Y_Zr–V_O complex at the 180° (010) domain wall in orthorhombic Pca2_1 ZrO2, tetragonal distortion in antiphase across a Pbca-like boundary, polar layers not offset, net charge +1, pair at nonpolar parent coordinates (0, 0, 0) and (0.25, -0.25, 0.25), O site of coordination number 3, 54 Å² of boundary per pair, boundary motion with O traversing the cation plane by HSE06 on r2SCAN+rVV10 geometries (remark: not checked against measurements; the defect's form is only metastable; uncorrected for its images' field, which can attract the wall) => activation energy for the domain wall to step through the defect (easier direction) 0.980 eV, E_a for the wall step through the defect, harder direction 1.048 eV, overall activation energy for the domain wall to cross the defect, easier direction 1.027 eV, E_a for domain-wall motion past the defect (overall, hard direction) 1.048 eV
P21/c monoclinic phase of HfO2 with Ce dopants occupying 6.25% of cation sites, zero pressure, one Hf30Ce2O64 SQS by HSE06 on r2SCAN+rVV10 geometries (remark: not checked against measurements) => calculated energy band gap (counting any defect levels) 4.08 eV
gas-phase dissociative electron attachment e⁻ + GaMe3(NH3) → GaMe2(NH3) + CH3⁻ by PBE0-D3(BJ)//ωB97X-D3(BJ) (remark: not checked against measurements) => thermochemical threshold E_th(0 K) 3.30 eV
reaction Al(CH3)(Cp)* → Al(Cp)* + CH3* on Al-terminated θ-CuAl2(001) by optB88-vdW//rev-vdW-DF2 (remark: this method puts whole depositions too far uphill; a bond is so stretched that an adsorbate may be little more than its pieces) => surface reaction energy ΔE, each adsorbate in its own cell 0.06 eV
one Cr atom on free-standing monolayer 1H-MoS2 with one S vacancy in the upper face, at the transition state for passing through by r2SCAN+rVV10 => out-of-plane position relative to the sheet centre plane -0.22 Å, Cr Bader charge 0.85 e, local magnetic moment on the Cr atom from Hirshfeld partitioning 0.56 Bohr magnetons, total magnetisation 0 Bohr magnetons, shortest Cr-Mo distance 2.25 Å, shortest Cr-S distance 2.28 Å
amorphous Al2O3 surface with an OH density of 7.2 nm⁻², reaction Ru(C6H6)(chd) → Ru(C6H6)* + chd (with further changes of bonds; Ru(C6H6)(chd) = (benzene)(1,3-cyclohexadiene)ruthenium), 1.11 nm² periodic slab model by optB88-vdW//r2SCAN+rVV10 (remark: r2SCAN+rVV10 missed its lab check on barriers; a lower path may exist; crowded by its periodic images; includes a surface proton's move; one patch of a glass that a learned potential made; other bonds change too; the slab has a lower form) => barrier height measured from the adsorbed state 1.99 eV
amorphous indium gallium zinc oxide with an atomic ratio of In:Ga:Zn = 5:1:3, O atom (of a hydroxyl; neighbours In at 2.21 Å (which has 6 O), In at 2.25 Å (5 O), In at 2.37 Å (6 O); H at 1.000 Å; 1.0 Å from the defect) at interstitial H (charge +1; as a hydroxyl; nearest metals Zn at 2.3 Å, In at 2.6 Å, In at 2.7 Å, In at 2.8 Å and In at 2.9 Å) by r2SCAN with half a core hole (remark: such values missed their lab check; a learned potential made the glass) => O K-edge XANES onset shift (same atom, with defect minus without) 1.36 eV, defect-induced shift of the same atom's O K-edge absorption centroid 1.53 eV
the reaction Al(CH3)3Cl* + Rh(PF3)2* → Rh(CH3)(PF3)2* + Al(CH3)2Cl* on Al/Rh-terminated RhAl(110) by harmonic transition-state theory on optB88-vdW//rev-vdW-DF2 (remark: the same calculation in rev-vdW-DF2 missed its lab check on barriers; only an estimate, as no saddle converged; further bonds break past the saddle) => log10 of the reverse reaction rate per site in s⁻¹ at unit coverages and 300 °C 1.0
missing O atom near the interface of an Al2O3 film on GaN(0001), 4.8 Å into amorphous Al2O3 from interface 1 (Ga face, (0001), of GaN), site bonded to 3 Al, E_F at the GaN VBM, relative to O2 molecules by r2SCAN (remark: one site in one model; not checked against measurements) => formation energy (q = 0) 6.36 eV
RP-type layered perovskite Sr3Ti2O7, (001) film at -3% biaxial strain, space group Ccce, the ideal Ruddlesden-Popper cell's axes a ≤ b, single domain at 0 K and fixed strain by PBEsol (remark: the same calculation in r2SCAN+rVV10 missed its lab check) => average static permittivity ⟨ε_s⟩ 55.7, static out-of-plane permittivity 40.4, total (electronic + ionic) dielectric constant along a 63.3, static ε_r along b 63.3, c-axis static dielectric constant 40.4
freestanding ZrO2 membrane with (111) faces and 5 cation layers, derived from the monoclinic P21/c polymorph, H2O coverage of 2 per 49 Å² on each side by LDA on r2SCAN+rVV10 geometries (remark: not checked against measurements) => E_form from bulk monoclinic P21/c and free molecular H2O at 0 K 73.6 meV per cation
GeHFCl⁻ formation by electron attachment to gas-phase GeHFCl2 with loss of a neutral chlorine atom by ωB97M-V//ωB97X-D3(BJ) (remark: not checked against measurements) => thermochemical threshold E_th(0 K) 1.15 eV
Mg at the Σ13 (431)[-111] symmetric tilt grain boundary in bcc Mo, one solute atom per 1.01 nm² by r2SCAN (remark: not checked against measurements) => energy change on moving the solute from a substitutional site in bulk Mo to its most stable site on either fracture surface -1.80 eV
otherwise H-covered 4H-SiC(11-20), reaction H(g) + NH2* → NH* + H2(g) (abstraction by a radical) at a surface Si atom, a neighbouring C bears H, 1.07 nm² cell by transition-state theory on RPBE//r2SCAN+rVV10 (remark: r2SCAN+rVV10 missed its lab check on barriers) => log10 of the gas-surface reaction rate in s⁻¹ per free site at a reactant gas pressure of 1 Torr and 1100 °C 3.7, log10 of the gas-surface reaction rate in s⁻¹ per free site at a reactant gas pressure of 1 Torr and 1350 °C 3.9, log10 of the gas-surface reaction rate in s⁻¹ per free site at a reactant gas pressure of 1 Torr and 1600 °C 4.1
Ti5Si3 (pentatitanium trisilicide) (P63/mcm, No. 193), vacancy-mediated Au diffusion, occupying the Ti lattice site, associated with a missing Ti atom by RPBE on r2SCAN geometries (remark: the same calculation in r2SCAN missed its lab check) => extrinsic diffusion activation energy (fixed vacancy concentration) 2.23 eV
the third intermediate in the aqueous cleavage of the Si-O bond of Si(NH2)(OH)2-OSiH3 (a cluster model of silicon oxynitride) by HF, 3 further explicit waters, etchant at 1 mol/L, associative path; at this point: adduct by B3LYP-D4/C-PCM => Si–O(leaving group) distance 1.954 Å, Si–F distance to the incoming group 1.723 Å, angle subtended at the central atom by the added group and the leaving group 88 °